r²SCAN predicts that Sn4NiY (Cmmm) has a V/N of 23.2 Å³/atom. r²SCAN gives Mg14SnSi (P-6m2) a V/N of 21.7 Å³/atom. r²SCAN+rVV10 gives DyLa2Rb3Se6 (C2/m) a V/N of 32.4 Å³/atom. r²SCAN+U predicts that Sr2TaMoO6 (Fm-3m) has a V/N of 13.3 Å³/atom. r²SCAN predicts that NiHoSi2 (Cmcm) has a V/N of 15.9 Å³/atom. r²SCAN gives Au6Cu5Si (Immm) a V/N of 14.7 Å³/atom. r²SCAN gives InRh2Zr2 (P4/mbm) a V/N of 18.7 Å³/atom. r²SCAN predicts that AlAgCuMg3Y3 (P-6) has a V/N of 22.9 Å³/atom.